{"formula": "ordered Ga₀.₅Al₀.₅P", "sg": "R3m, #160", "case": "(112̄0) face, 7.8 Å film", "xc": "SevenNet-l3i5+D3(BJ) (machine-learned potential)", "surface energy [J/m²]": 1.09}
{"formula": "zinc-blende indium antimonide", "sg": "F4̄3m, #216", "case": "(110) face, 9.4 Å film", "xc": "DFT (r2SCAN)", "surface energy [J/m²]": 0.44}
{"formula": "FeB-type MnB", "sg": "Pnma", "case": "(001) surface, 6.2 Å film", "xc": "SevenNet-0 (machine-learned potential)", "surface energy [J/m²]": 2.70}
{"formula": "strontium disilicide (SrSi₂)", "sg": "P4₃32, #212", "case": "(001) face, 9.7 Å film", "xc": "DFT-PBE", "remark": "doubtful: it includes the strain energy of another functional's geometry", "surface energy [J/m²]": 0.83}
{"formula": "L12 Pt₃Pd", "case": "(111) face, 4.6 Å film", "xc": "MACE-MPA-0 (machine-learned potential)", "surface energy [J/m²]": 1.56}
{"formula": "InGaS3", "sg": "Cm", "case": "(010) surface, 7.7 Å film", "xc": "DFT (r2SCAN)", "remark": "doubtful: it includes the strain energy of another functional's geometry", "surface energy [J/m²]": 0.35}
{"formula": "MnYSi", "sg": "P4/nmm, #129", "case": "(100) face, 7.7 Å film", "xc": "DFT-PBEsol", "surface energy [J/m²]": 1.79}
{"formula": "Y2ScInN4", "sg": "C2/m", "case": "(010) surface, 8.4 Å film", "xc": "DFT-PBEsol", "surface energy [J/m²]": 2.30}
{"formula": "CrTiN₂", "sg": "P4/mmm, #123", "case": "(110) face, 6.3 Å film", "xc": "DFT-PBE", "surface energy [J/m²]": 1.12}
{"formula": "NiAs-type BiNi", "sg": "P63/mmc", "case": "(10-10) surface, 14.2 Å film", "xc": "DFT-PBE", "remark": "doubtful: it includes the strain energy of another functional's geometry", "surface energy [J/m²]": 0.68}
{"formula": "L11 CuNi", "sg": "R3̄m, #166", "case": "(101̄0) face, 3.6 Å film", "xc": "PET-OMat-S (machine-learned potential)", "surface energy [J/m²]": 2.06}
{"formula": "magnesium germanium nitride (MgGeN₂)", "sg": "R3m, #160", "case": "(112̄0) face, 8.0 Å film", "xc": "r2SCAN+D3(BJ)", "remark": "doubtful: it includes the strain energy of another functional's geometry", "surface energy [J/m²]": 1.59}
{"formula": "FePtNi", "sg": "P3m1", "case": "(11-20) surface, 5.3 Å film", "xc": "DFT (r2SCAN)", "remark": "doubtful: it includes the strain energy of another functional's geometry", "surface energy [J/m²]": 2.10}
{"formula": "Pb3S2Se", "sg": "I4/mmm", "case": "(110) surface, 12.2 Å film", "xc": "DFT-PBEsol", "remark": "doubtful: it includes the strain energy of another functional's geometry", "surface energy [J/m²]": 0.24}
{"formula": "zinc-blende GaP", "sg": "F-43m", "case": "(110) surface, 5.8 Å film", "xc": "MS2", "remark": "doubtful: it includes the strain energy of another functional's geometry", "surface energy [J/m²]": 0.93, "measured": "surface energy 1.9 J/m² (zinc-blende, (110) face)"}
{"formula": "cubic boron arsenide", "sg": "F4̄3m, #216", "case": "(110) face, 6.7 Å film", "xc": "PBE+D3(BJ)", "remark": "doubtful: it includes the strain energy of another functional's geometry", "surface energy [J/m²]": 1.86}